DFT results

| Crystal | System | Method | Remark | Result |
|---|---|---|---|---|
| polar Pca2₁ phase of ZrO2 with 3.12 cat.% Co and compensating vacancies on 1.56% of O sites | stress-free, Zr31CoO63 SQS supercell, one configuration | DFT (r2SCAN) | - | ⟨ε^S⟩, static relative permittivity 25.7; static relative permittivity ε_r along the long axis a at constant strain 21.7; κ along b (static, fixed strain) 27.3; low-frequency dielectric constant along [001], the polar axis, at constant strain 28.2 |
| tetragonal (P42/nmc) HfO2 | clamped to the polar phase's (011) plane at 0% biaxial strain, in its own lowest orientation | DFT-PBEsol | the same calculation in r2SCAN+rVV10 missed its lab check; functionals disagree widely | ⟨ε^S⟩, static relative permittivity 111.0; static permittivity normal to the film at fixed strain, with its fourfold axis in the film's plane 186.2; smallest eigenvalue of the static ε_r tensor at zero strain change 17.6; intermediate principal value of the clamped static dielectric tensor 129.2; largest principal static dielectric constant at fixed strain 186.2 |
| Sr-substituted m-phase Hf0.5Zr0.5O2 (P21/c) with a Sr cation fraction of 6.25% and a compensating O-vacancy fraction of 3.12% | ε_xx = ε_yy = 0% referred to the polar phase's (001) plane, this phase's own lowest-energy orientation, one SQS realization, Hf15Zr15Sr2O62 | DFT-PBEsol | not checked against measurements | ⟨ε^S⟩, static relative permittivity 19.5; out-of-plane static permittivity at fixed strain, long axis along the film normal and twofold axis in plane 16.6; direction-averaged optical permittivity 5.03; smallest eigenvalue of the static ε_r tensor at zero strain change 16.3; intermediate principal value of the clamped static dielectric tensor 21.0; largest principal static dielectric constant at fixed strain 21.1 |
| tetragonal P42/nmc ZrO2 with Be substituting 3.12% of the cation sites and charge-compensating vacancies on 1.56% of the O sites | ε_xx = ε_yy = -2% referred to the polar phase's (111) plane, this phase's own lowest-energy orientation, one SQS realization, Zr31BeO63 | DFT (LDA) | the same calculation in r2SCAN+rVV10 missed its lab check; linear only in small fields | ⟨ε^S⟩, static relative permittivity 35.5; zero-frequency out-of-plane permittivity, strain-clamped, with the fourfold axis roughly 55° from the film normal 41.0; smallest eigenvalue of the static ε_r tensor at zero strain change 21.4; intermediate principal value of the clamped static dielectric tensor 36.1; largest principal static dielectric constant at fixed strain 49.1 |